DFT results

[r2SCAN meta-GGA] TaN (space group P-6m2, No. 187), cleavage through a sheet of Si on N sites in the (10-10) plane, WC structure type, 2.95 Si/nm² = 1 per 4 primitive 2D cells, no net cell charge, interplanar spacing at the cut 1.70 Å, terminations N and Ta on the two faces (remark: not checked against measurements; r2SCAN probably overstates the clean faces' magnetism; the clean faces are a reconstruction, which may need heat to form): change in relaxed work of separation per Si atom (bulk-to-surface segregation energy, negative if embrittling) = -3.23 eV, relative change in relaxed cleavage energy compared with the pristine crystal = -36.7 %, ideal work of separation to form two relaxed surfaces = 2.64 J/m²